DFT results

Formula; System; Method; Remark; Result
gaseous IrCl(NH2)⁻; triplet, anion of: amidochloroiridium; r²SCAN-D4//ωB97X-D3(BJ); the singlet is spin-contaminated, so the true gap may differ much; singlet–triplet electronic energy gap (E_S − E_T) 0.16 eV
bare Rh(111) surface; intact adsorbed Ta(NMe2)5, surface coverage 1.01 nm⁻²; r²SCAN on r²SCAN+rVV10 geometries; at best metastable, as a reacted form is lower; work function after adsorption 3.29 eV
reaction [Pd(H2O)4]²⁺ + C2H2N3⁻ ⇌ [Pd(C2H3N3)(OH)(H2O)2]⁺ + H2O in aqueous solution; ligand, in any protonation state: 1,2,4-triazole; r²SCAN-D4/SMD//B3LYP-D4 with 12 explicit outer waters; "the same calculation in ωB97M-V/SMD missed its lab check; the method's mean absolute error on like measurements is 1.9 log units; a structure keeps a stray imaginary mode"; base-10 logarithm of the binding constant K at 25 °C 14.8
bare W(110); reaction B2H6 → H* + B2H5* (dissociative adsorption), 1.13 nm² cell; rev-vdW-DF2//r²SCAN+rVV10; "r2SCAN+rVV10 missed its lab check on barriers; a higher saddle may lie on the way; a lower path may exist; other bonds change too; the saddle covers only a later part of the step"; "activation barrier from the start of the path 0.03 eV; ΔE_TS with reactants at infinite separation as reference -1.28 eV; backward reaction barrier 0.74 eV"